DFT results

MnB11S12O54 (#1)
functional: r2SCAN+rVV10
crystal density: 2.80 g/cm3
ΔE vs. competing phases: 26 meV atom⁻¹
cohesive energy of the solid: 5.13 eV atom⁻¹

NiCu8 (P-3m1), (0001) surface
functional: DFT-r2SCAN
surface energy σ: 1.6 J m-2

TmFeO3 (Pnma), (121) surface
functional: r2SCAN+U
anion-site hydrogen adsorption energy ΔE_ads: -1.35 eV

Ag3PSe4 (#31)
functional: DFT-HSE06
hole Fermi surface complexity factor (HSE06): 3.1
smallest eigenvalue of the HSE06 hole effective mass tensor: 0.58 mₑ
mh* in the heaviest direction (HSE06): 4.95 mₑ
HSE06 minimum direct VB1–VB2 splitting near the VBM: 0.00 eV
assured Nv*K* for holes (HSE06): 3.1
assured DOS mass md* for holes from HSE06: 2.30 mₑ

LaSc2Se4 (#63)
functional: DFT-r2SCAN
net magnetization: 0.0 μ_B/atom

Zr3Ti2Si3 (#193)
functional: DFT-r2SCAN
elongation of the equilibrium morphology: 1
flatness of the Wulff polyhedron: 1.09
area fraction of the dominant facet family in the Wulff shape: 33 %
⟨γ⟩_Wulff: 2.129 J m-2
formation energy at a particle size of 5 nm: -0.604 eV atom⁻¹
Wulff crystal sphericity: 0.97

Cd2Si2As3P (C2)
functional: DFT-r2SCAN
crystal density: 4.80 g/cm3
ΔE vs. competing phases: 3 meV atom⁻¹
cohesive energy of the solid: 3.16 eV atom⁻¹

Gd4Te7 (#115)
functional: DFT-r2SCAN
formation enthalpy: -1.5 eV atom⁻¹

orthorhombic barium difluoride
functional: the study of doping limits (r2SCAN+rVV10, against HSE06's band edges)
n-type Fermi-level pinning position below the conduction band edge: 0.52 eV
p-type doping limit relative to the valence band maximum: 0.13 eV

Zr7TaO16 (P1)
functional: DFT-r2SCAN
calculated E_gap: 0.3 eV

La8Ga7SbO24 (#2), non-spin-polarized
functional: DFT-HSE06
crystal density: 7.07 g/cm3

ScHf3S6 (#12), (010) facet
functional: r2SCAN+rVV10
surface energy σ: 0.9 J m-2